[HSE06//r²SCAN+rVV10] initially bare Si0.5Ge0.5(100), with buckled dimers (p(2×2)), after adsorbing 13.1 H per nm², reaction 1/2 H2(g) → H(surface), 1.23 nm² cell (remark: r2SCAN+rVV10 missed its lab check on metals; a rebuilt layer, which a real surface needn't reach; one random arrangement of the alloy): mean energy change of the reaction on going from zero to this coverage = -0.43 eV, incremental reaction energy, averaged from 9.8 per nm² up to this coverage = 0.03 eV